Simulation summary

Within r2SCAN+rVV10, Sr2LaPaP4 [P2/m] is found to have a hole mass 19° off the bc-plane normal of 0.28 mₑ, a mh* along b of 0.76 mₑ and a m* of holes at 19° from the c-axis of 1.3 mₑ.
Within r²SCAN, BaSrCaSeO6 [F-43m] is found to have an average QTAIM charge of Ba of 1.58 e, an average QTAIM charge of Sr of 1.65 e, an average QTAIM charge of Ca of 1.57 e, an average QTAIM charge of Se of 2.93 e and an average QTAIM charge of O of -1.29 e.
Within r2SCAN+U, Ba2CuZnFe2F14 [C2/c] is found to have a logarithmic volume derivative of the magnetic moment of 0.01 and a bulk modulus of elasticity of 60.3 GPa.
Ti5Pt4Au [P4/mmm] was studied in r²SCAN, where its calculated Eg^SOC equals 0.00 eV.
Within r²SCAN, LaY2Au2Zn2Si4 [Immm] is found to have a calculated Eg^SOC of 0.00 eV.
Within HSE06, La2FeSnO6 [R-3] is found to have a calculated band gap of 3.02 eV.
Within r2SCAN+rVV10, Y8CAs3Te4 [R-3m] is found to have a density of states at the Fermi level of 0.36 per eV per atom.
HfP2O7 [P21/c] was studied in r²SCAN, where its mh* (4° from a) equals 2.2 mₑ, its hole eff. mass (4° from ab-plane normal) equals 6.1 mₑ and its mh* along b equals 13 mₑ.
Within r²SCAN, Ni2ZnIn [Fm-3m] is found to have a n(In 5p) per atom summed over filled states of 2.9 and an occupied In 5p band centre relative to EF of -3.96 eV.
Within r2SCAN+rVV10, LiBaP [P-6m2] is found to have a ∂Eg/∂p of -16.1 meV/GPa, a calculated volume deformation potential of the band gap aV of 0.67 eV, a calculated logarithmic volume derivative of the minimum direct bandgap of 0.67 eV and a bulk modulus of elasticity of 41.5 GPa.
Within r2SCAN+rVV10, NaCaRuCl6 [P-31c] is found to have an average Bader volume of Na of 9.3 Å^3, an average Bader volume of Ca of 13.1 Å^3, an average Bader volume of Ru of 13.5 Å^3 and an average Bader volume of Cl of 30.3 Å^3.
Pd2Au7 [P-31m] was studied in r²SCAN, where its reflectivity (450 nm) equals 52 %, its reflectivity (550 nm) equals 59 %, its reflectivity (633 nm) equals 65 % and its reflectivity (650 nm) equals 66 %.
Within r²SCAN, LaPtIn6 [P4/mmm] is found to have an interband ε2 at 0.5 eV of 67, an interband ε2 at 0.75 eV of 47, an interband ε2 at 1 eV of 36, an interband ε2 at 1.25 eV of 33, an interband ε2 at 1.5 eV of 27 and an interband ε2 at 2 eV of 28.
Within r²SCAN, TaNbPd [P4/nmm] (remark: metallic, and in good metals electrons carry most of the heat) is found to have a carrier thermal conductivity at 300 K according to the Wiedemann–Franz law of 37 W m-1 K-1, a B/G of 3.14, a P-wave velocity VP of 4.80 km/s, a transverse acoustic velocity of 2.27 km/s, a Debye-averaged speed of sound of 2.55 km/s, a T_Debye of 296 K and an amorphous limit of the lattice thermal conductivity of 0.79 W m-1 K-1.
RbCeS2 [R-3m] was studied in r2SCAN+rVV10 shifted to the HSE06 gap, where its no(589 nm) equals 2.10 and its nc(589 nm) equals 1.98.
Zr3Ni8In [R3m] was studied in r²SCAN, where its enthalpy of formation equals -0.41 eV/atom.
Rb3TlV2Cl9 [C2/m] was studied in r2SCAN+U+rVV10 shifted to the HSE06 gap, where its zero-frequency electronic refractive index equals 2.49, its high-frequency dielectric constant ε∞ equals 6.22, its real part of the complex refractive index at 589 nm equals 1.85, its birefringence in the long-wavelength limit equals 1.658, its refractive-index anisotropy at 589 nm equals 0.108 and its absorption threshold for vertical transitions at α = 1 μm⁻¹ equals 0.61 eV.
Within r²SCAN, CaLaMgSn [F-43m] is found to have an enthalpy of formation of -0.47 eV/atom.
Within r2SCAN+rVV10, SbBr3 [Pnma] is found to have an average Bader volume of Sb of 24.0 Å^3 and an average Bader volume of Br of 36.2 Å^3.
Within r²SCAN, MgZrO3 [R3c] is found to have a n(Zr 4d) per atom summed over filled states of 1.8, a Zr 4d-band center vs. VBM (occupied states) of -2.64 eV, a n(O 2p) per atom summed over filled states of 5.1 and an O 2p-band center vs. VBM (occupied states) of -1.55 eV.
Within r²SCAN, recoil-free γ-ray resonance absorption by antimony-121 in AcSbO2Se [Cmcm] is found to have an isomer shift (IS) at the Sb site relative to InSb of -4.50 mm/s, a Sb quadrupole coupling constant of 10.43 mm/s, an antimony electric field gradient (Vzz) of -23.8 ×10²¹ V/m² and a (Vxx − Vyy)/Vzz at the Sb site of 0.16.
ScZrF6 [Fm-3m] was studied in r²SCAN, where its absorptive part ε2 of the interband dielectric function averaged from 800 to 2500 nm equals 0.30.
Within r²SCAN, AgAuGa4 [P4/mmm] is found to have an electronic density of states N(EF) with SO coupling of 0.29 per eV per atom.
C4H4Ag2O4S [P21/c] was studied in r2SCAN+rVV10 shifted to the HSE06 gap, where its absorption threshold for vertical transitions at α = 1 μm⁻¹ equals 4.28 eV, its calculated absorption onset relative to the band gap equals 0.43 eV, its absorption threshold for vertical transitions at α = 10 μm⁻¹ equals 5.11 eV, its absorption coefficient at 589 nm from direct transitions equals 0.00 per μm and its maximum theoretical PV efficiency for a 0.5-micrometer-thick absorber (direct absorption only) equals 0.0 %.